| Crystal | Symmetry | Case | Functional | Remark | Result |
|---|---|---|---|---|---|
| NbW3S5Te3 | P3m1 | arsenic substituting for sulfur (site 3 of 5), 1 out of 15 | HSE06+D3(BJ) | doubtful | D(E) averaged from about 0.4 eV below to about 0.4 eV above E_F 0.332 states/eV per atom |
| La6RhCo2(11-20) slab | P-31m | slab thickness = 10.4 Å | DFT-PBEsol | - | D(E) averaged from about 0.2 eV below to about 0.2 eV above E_F 0.922 states/eV per atom |
| Ru2IrCo4(11-20) slab | R3m | slab thickness = 3.9 Å | DFT-PBEsol | - | mean nearest-neighbor separation 2.356 Å; slab thickness between the outermost nuclei 2.508 Å; minimum nearest-neighbour distance 2.229 Å |
| InAlO3 | Pnma | (100) surface, 5.2 Å film | HISS+SOC | - | calculated VBM–CBM gap 3.89 eV |
| β-aluminium titanate | - | sulfur substituting for oxygen (next to 2 Al and 1 Ti), 1 out of 30 | DFT (LDA) | - | calculated largest spacing between adjacent energy levels near the Fermi level 2.380 eV; calculated energy gap between occupied and unoccupied states 2.380 eV |
| Li2SrAsH | Cmcm | - | DFT-PBEsol | - | bulk modulus K 40 GPa |
| YCo2Si2(100) slab | I4/mmm | slab thickness = 7.7 Å | DFT (r2SCAN) | - | D(E) averaged from about 0.2 eV below to about 0.2 eV above E_F 0.758 states/eV per atom |
| Cu2Al | Cmcm | - | EAM (force field) | - | atomic volume 12.9 Å³/atom |
| PbZnSe2 | P6_3mc | two-dimensional structure, layer number N = 1 | rev-vdW-DF2 | doubtful | electron affinity χ 2.89 eV |
| Mn4Ag3AuCu4Al4 | P-43m | - | DFT-PBEsol | - | atomic volume 14.1 Å³/atom |
| La3ZnO | Imma | neutral vacancy on the lanthanum sublattice (13-fold site), 30-atom simulation cell | DFT (r2SCAN) | doubtful: a label or description may not fit the structure that was computed | average outward displacement of the defect's nearest neighbors 0.158 Å; largest displacement of a host atom 0.596 Å |
| RhNiZn2 | P4/mmm | neutral vacancy on the zinc sublattice, 32-atom simulation cell | r2SCAN+rVV10 | - | D(E) averaged from about 0.4 eV below to about 0.4 eV above E_F 0.568 states/eV per atom |
| Ta3AsP2 | P-6m2 | - | SOGGA | - | D(E) averaged from about 0.4 eV below to about 0.4 eV above E_F 0.179 states/eV per atom |
| Nb2CoIr5 | I4/mmm | - | r2SCAN+rVV10 | - | E_form -0.55 eV atom⁻¹ |
| Pd2In3 | P-3m1 | - | optB88-vdW | - | D(E) averaged from about 0.4 eV below to about 0.4 eV above E_F 0.315 states/eV per atom |
| calcium nitride fluoride | Fd-3m | - | DFT-PBEsol | - | Poisson's ratio from the Hill-averaged bulk and shear moduli 0.237; polycrystalline longitudinal elastic wave velocity v_l 6.665 km s⁻¹; aggregate shear-wave velocity V_S 3.913 km s⁻¹; Debye temperature from elastic constants 523.1 K |
| B20 RuGe | P2_13 | chromium substituting for ruthenium, 1 out of 16 | r2SCAN+rVV10 | doubtful: the moment doesn't fit the electron count, so bands are partly filled on this k-mesh | total spin magnetic moment of the cell 2.74 Bohr magnetons; maximum spin magnetic moment on a single atom 2.978 Bohr magnetons |
| MgPb2SSe2 | P3m1 | - | DFT-PBEsol | - | calculated VBM–CBM gap 0.25 eV |
| FeCo2Pt5Ni2 | P4/mmm | - | SevenNet-l3i5 (machine-learned potential) | without LO-TO splitting | highest Γ-point phonon frequency 279 1/cm |
| Ag2CuPSe4 | I-4 | silicon substituting for phosphorus, 1 out of 5 | optB88-vdW | doubtful: it includes the strain energy of another functional's geometry | ΔE_sub -1.15 eV |
| ordered PtS1.5Se0.5 | - | neutral antisite sulfur on the selenium sublattice in a sheet, vs. pure elements, 36 atoms/cell | optPBE-vdW | doubtful: it includes the strain energy of another functional's geometry | formation energy -0.23 eV |
| mitrofanovite Pt3Te4 | R-3m | Ru substituting for Pt (next to 6 Te), 1 in 12 | DFT (r2SCAN) | - | D(E) averaged from about 0.4 eV below to about 0.4 eV above E_F 0.456 states/eV per atom |
| BiTeO4 | P1 | lead substituting for bismuth (site 3 of 3), 1 out of 8 | DFT (LDA) | doubtful | total spin magnetic moment of the cell 0.320 Bohr magnetons; maximum spin magnetic moment on a single atom 0.083 Bohr magnetons |
| wurtzite-stannite copper zinc silicon selenide | - | bismuth substituting for selenium (site 3 of 3), 1 out of 16 | DFT (r2SCAN) | - | total spin magnetic moment of the cell 1 Bohr magnetons; maximum spin magnetic moment on a single atom 0.182 Bohr magnetons |
| TiNb4 | C2/m | - | optB88-vdW | - | D(E) averaged from about 0.2 eV below to about 0.2 eV above E_F 1.536 states/eV per atom |
| IrRh(010) slab | Pmmn | slab thickness = 11.4 Å | r2SCAN+SOC | - | E_vac − E_F 5.36 eV |
| RhNiSi2 | P4mm | cobalt substituting for nickel, x_Co = 25% | hybrid DFT (HSE06) | - | D(E) averaged from about 0.4 eV below to about 0.4 eV above E_F 0.351 states/eV per atom |
| ScCoCuIn(110) slab | F-43m | slab thickness = 8.8 Å | DFT-PBEsol | - | surface energy 1.43 J/m2 |
| Ta3NbV2C3 | Cm | neutral vacancy on the tantalum sublattice (site 3 of 3), vs. pure elements, 27 atoms/cell | PET-OMat-S (machine-learned potential) | - | formation energy 4.32 eV |
| Zn4Ge4TeSe3 | P3m1 | - | hybrid DFT (HSE06) | doubtful: this method may have relaxed the cell to another structure than the given one | calculated VBM–CBM gap 0.25 eV |
| Ca2MgZnBi4 | I-4m2 | neutral antisite zinc on the bismuth sublattice (4-fold site), 32-atom simulation cell | r2SCAN+rVV10 | doubtful | D(E) averaged from about 0.4 eV below to about 0.4 eV above E_F 0.248 states/eV per atom |
| ScIn3GaN5 | R3m | (11-20) surface, 5.2 Å film | DFT-PBEsol | - | electron affinity χ 4.15 eV |